Calculated properties

With DFT-PBEsol, we obtain for Al2As3Ga (Imm2) (at 3 GPa) a lattice constant a of 3.964 Å, a lattice constant b of 11.89 Å, a lattice constant c of 5.599 Å, a density of 4.386 g/cm³, a mean distance to the nearest neighbour of 2.425 Å and a shortest distance from As to its first shell of neighbours of 2.423 Å.